{"compound": "SnSi2Te6", "space_group": "C2/c", "method": "r²SCAN+rVV10", "nearest neighbours (Si–Te) [Å]": 2.50, "nearest neighbours (Sn–Te) [Å]": 2.99}
{"compound": "monoclinic Rb3Sr2RuO6", "space_group": "C2/m", "method": "r2SCAN", "nearest neighbours (Ru–O) [Å]": 2.01, "nearest neighbours (Sr–O) [Å]": 2.51, "nearest neighbours (Rb–O) [Å]": 2.77}
{"compound": "monoclinic CaMgCu", "space_group": "P21/c", "method": "r2SCAN", "nearest neighbours (Cu–Cu) [Å]": 2.46, "nearest neighbours (Mg–Cu) [Å]": 2.75, "nearest neighbours (Ca–Cu) [Å]": 3.01}
{"compound": "CoFeF6", "space_group": "P-1", "method": "r²SCAN+U", "nearest neighbours (Co–F) [Å]": 1.90, "nearest neighbours (Fe–F) [Å]": 1.92}